Calculated properties

C5H10N2O7P2 (P-1), P = 2 GPa by r2SCAN+D3(BJ) -> reciprocal of the direction-averaged inverse hole effective mass 3.284 mₑ
BaSb (P63/mmc) by vdW-DF-C09 -> formation energy per atom -1.07 eV atom⁻¹